First-principles data

With AM05, we obtain for CdSe (space group P42/mnm) (remark: doubtful: it includes the strain energy of another functional's geometry) an E_form of -0.55 eV/atom. When CdSe (P63mc) is measured, the formation enthalpy is -136.1 kJ/mol, or -0.7053 eV/atom (298 K).

With DFT-PBEsol, we obtain for Al1 Sb2 Ti8 (space group C2/m) an E_form of -0.34 eV/atom.

Calculations on ordered Ga0.5Al0.5P0.5Sb0.5 (space group P2/m) with PET-OMat-S+D3(BJ) (machine-learned potential) yield an E_form of -0.01 eV/atom.

With BEEF-vdW, we obtain for ordered Sr0.25Ca0.75Ag2Al2 (space group I4mm) (remark: doubtful: it includes the strain energy of another functional's geometry) an E_form of -0.18 eV/atom.

With SevenNet-l3i5 (machine-learned potential), we obtain for Ni8 Sc1 Ti3 (space group R3m) an E_form of -0.43 eV/atom.

Calculations on Ca1 Zn5 Zr4 (space group P4/mmm) with DFT-PBEsol yield an E_form of -0.26 eV/atom.

Calculations on Bi5 In2 Ni4 Sn1 (space group P-42m) with DFT-r2SCAN yield an E_form of 0.05 eV/atom.

With SevenNet-l3i5+D3(BJ) (machine-learned potential), we obtain for Cd5S3Te2 (space group Imm2) an E_form of -0.53 eV/atom.

Calculations on magnesium metatitanate perovskite (space group Pnma) with MACE-MPA-0 (machine-learned potential) yield an E_form of -3.03 eV/atom. In the lab, MgTiO3 (geikelite, R-3) shows a formation enthalpy of -1572.8 kJ/mol (298.15 K).

Calculations on Hf3 Nb3 Sn2 (space group R-3) with BEEF-vdW (remark: doubtful: it includes the strain energy of another functional's geometry) yield an E_form of -0.17 eV/atom.

Calculations on Ru2AlSi (space group P4/mmm) with MS-B86bl (remark: doubtful: it includes the strain energy of another functional's geometry) yield an E_form of -0.77 eV/atom.

With DFT-PBEsol, we obtain for Fe1 Ir2 W1 (space group I4/mmm) an E_form of -0.23 eV/atom.

With PET-OMat-S (machine-learned potential), we obtain for U3FePt2Ga3 (space group P-6) an E_form of -0.52 eV/atom.

With DFT (LDA), we obtain for β-ZnP2 (space group P21/c) (remark: doubtful: it includes the strain energy of another functional's geometry) an E_form of -0.16 eV/atom. Experiment gives ZnP2 (tetragonal, P41212) a formation enthalpy of -101.7 kJ/mol (298 K).

Calculations on Fe1 Ni2 (space group P-62m) with PET-OMat-S (machine-learned potential) yield an E_form of -0.02 eV/atom.

With BLYP, we obtain for Hg3 S1 Se2 (space group Cmc21) an E_form of -0.30 eV/atom.